Simulation summary

VPt2Si3 (vanadium platinum silicide) (No. 26), neutral vanadium on the Si site (9-fold site), 24 atoms per supercell | DFT (LDA) | mean outward shift of the defect site's first shell of neighbours 0.002 Å | largest shift of a host atom 0.094 Å
W2SSe3 (C2/m) | PBE+D3(BJ) | formation energy -0.6 eV per atom
HfTiGe2Si2 (F222), (110) surface, 6.5 Å film | DFT (LDA) | work function 4.7 eV
Bi2InSbTe6, neutral Sb-on-Bi antisite (site 1 of 2) in a sheet, 20-atom cell | PW91 (remark: doubtful) | electron affinity 4.9 eV
chalcopyrite AgInS2 (No. 122), (110) face, thickness t = 8.4 Å | DFT-PBE | ionization potential 5.8 eV
LaBiO2I2 (No. 99) | r2SCAN+rVV10 | lowest optical phonon at the zone centre (negative if imaginary) 24.09 cm⁻¹
MoSe2 (molybdenum selenide), two-dimensional crystal | DFT-r2SCAN | electron affinity 3.8 eV
CdSiH6 (No. 148) | DFT-PBEsol | density of states within about 0.4 eV of the Fermi level 0.107 states/eV per atom
rock-salt ZrN (Fm-3m), (110) surface, 6.5 Å film | DFT-PBE | surface energy 2.6 J/m²
CaHfNP (No. 160), (11-20) face, thickness t = 3.5 Å | DFT-PBE | electron affinity 2.7 eV
Mg3S2Se (P3m1), Te substituting for S (site 2 of 2), 1 in 8 | DFT (LDA) | lattice constant a 4.070 Å | lattice constant c 9.966 Å | mean distance from the doped site to its 4 nearest neighbours 2.687 Å | change in volume per atom 3.349 %
D011 NiAl3 | PET-OMat-S (machine-learned potential) | formation energy -0.4 eV per atom [experiment: formation enthalpy -152 kJ/mol, or -0.394 eV/atom (ε, 298 K)]
GeSiCSn (No. 160), (11-20) face, thickness t = 11.2 Å | DFT-PBEsol | mean distance to the nearest neighbour 2.062 Å | distance between the film's outermost nuclei 10.54 Å | shortest distance between two atoms 1.785 Å
CaY2TeSe3 (No. 6) | DFT-PBEsol (remark: doubtful) | mean electron effective mass 0.37 electron masses
NiGe (nickel germanide), (001) slab, around 12 angstroms thick, outermost germanium swapped out for silicon | DFT-PBEsol | theoretical band gap 0.0 eV
ordered CdSe0.75S0.25 (No. 215) | Stillinger-Weber (force field) | shear modulus (Hill average) 33.47 GPa | Young's modulus (Hill average) 83.56 GPa | energy of mixing from CdSe and CdS in the F-43m structure 3.546 meV/atom | Poisson's ratio (Hill average) 0.248 | longitudinal speed of sound in a polycrystal 4.249 km/s | transverse speed of sound in a polycrystal 2.459 km/s
zinc-blende InSb (F-43m), neutral In vacancy, 32-atom cell, Sb-rich | DFT-PBE | formation energy 2.1 eV
Ga3AsSb2 (No. 44), (100) face, thickness t = 8.6 Å | DFT-PBE | ionization potential 4.7 eV
Zn3Cd (Imm2) | MACE-MPA-0 (machine-learned potential) (remark: doubtful: the cell and its end members may not have kept one structure) | energy of mixing from Zn and Cd in the P63/mmc structure 67.25 meV/atom
ordered AgBr0.5Cl0.5 (No. 123) | DFT-PBEsol | static dielectric constant 15
Au-Pd-Sn compound AuPdSn2 (No. 164), (11-20) face, thickness t = 4.2 Å | DFT-PBE | surface energy 0.6 J/m²
AlInGaAs3 (aluminum indium gallium arsenide) (No. 9) | DFT-r2SCAN | mean electron effective mass 0.07 electron masses
Zr2Sn2SeS7, two-dimensional crystal | DFT-HSE06 (remark: doubtful: it includes the strain energy of another functional's geometry) | energy of mixing from ZrSnS4 and ZrSnSe4 as such sheets -4.968 meV/atom
MoSeS (No. 164), As_S (site 1 of 2), site fraction 1/12 | DFT (LDA) | substitution energy 1.9 eV